Calculations on the nitrogen-on-oxygen substitutional defect in InGaZnO₄ (amorphous, low density, 5.24 g/cm³) (O site with Ga–O = 1.82 Å, Zn–O = 1.90 Å and In–O = 2.11 Å before defect formation) with r2SCAN meta-GGA (remark: a learned potential made the glass; not checked against measurements, and a related check on crystals missed; one site in one model; includes a lasting rearrangement of the glass) yield a V_O filling energy per ½N₂ (charge 0 vacant, -1 occupied, εF at the CBM, negative if energy is released) of 0.39 eV and a V_O filling energy per ½N₂ (charge +2 vacant, -1 occupied, εF at the CBM, negative if energy is released) of -0.12 eV.